First-principles data

Formula; Space group; System; Method; Remark; Result
PtCuZn3; C2/c; Au substituting for Cu, 1 in 6; HSE06; -; electronic DOS in a window of about ±0.4 eV centered on the Fermi energy 0.234 states/eV per atom
tetragonal Ru6CoAg; #123; Cd(Ag) center, 1/4 substitution; PBEsol; -; electronic DOS in a window of about ±0.4 eV centered on the Fermi energy 1.296 states/eV per atom
tetragonal SrNi2Si2N; #139; neutral Va(Ni) center, supercell of 30 atoms; HSEsol; -; electronic DOS in a window of about ±0.4 eV centered on the Fermi energy 0.236 states/eV per atom
trigonal BaPtBiO6; #149; neutral H(i) center, relative to the pure elements, supercell of 27 atoms; LAK; doubtful: it includes the strain energy of another functional's geometry; formation energy -1.82 eV
TaMo2Se4S2; Cm; -; rev-vdW-DF2; -; calculated bandgap energy 0.00 eV
monoclinic La6PtSe5(010) slab; #12; slab thickness = 6.4 Å; HSE06; doubtful: this k-mesh is coarse for a metal; electron affinity (EA) 2.47 eV
hexagonal Ti5Sn3; #193; La(Ti) center (15-fold site), 1/20 substitution; PBEsol; -; substitutional energy 0.45 eV
trigonal Ga5AlP3As3; #156; Hg(Ga) center (site 1 of 5), 1/15 substitution; LDA; doubtful: it includes the strain energy of another functional's geometry; substitutional energy 1.52 eV
monoclinic Y6P5As; #12; neutral Ar(i) center, relative to the pure elements, supercell of 36 atoms; SCAN+rVV10; doubtful: it includes the strain energy of another functional's geometry; formation energy 6.44 eV
monoclinic ordered Ga0.4Al0.6As0.2Sb0.8(010) slab; #8; slab thickness = 6.4 Å; sX-LDA; doubtful: it includes the strain energy of another functional's geometry; γ_surf 0.75 J/m2
tetragonal UBiTe(100) slab; #129; slab thickness = 6.5 Å; HSE06; -; calculated bandgap energy 0.00 eV
orthorhombic BaAu2GaGe; #67; In(Ga) center, 1/6 substitution; WC; -; electronic DOS in a window of about ±0.4 eV centered on the Fermi energy 0.490 states/eV per atom
tetragonal PbGeTe6; #123; -; PET-MAD-S 1.6 (machine-learned potential); -; cell volume per atom 31.9 A^3/atom
tetragonal TiVC(110) slab; #109; slab thickness = 6.4 Å; mBEEF; doubtful: it includes the strain energy of another functional's geometry; γ_surf 2.08 J/m2
cubic CuSnBi; #216; neutral Bi(Sn) center, relative to the pure elements, supercell of 24 atoms; HSE06; doubtful: it includes the strain energy of another functional's geometry; formation energy 0.14 eV
rhombohedral Ca4In3(11-20) slab; #148; slab thickness = 14.5 Å; r2SCAN+D3(BJ); -; electronic DOS in a window of about ±0.2 eV centered on the Fermi energy 0.735 states/eV per atom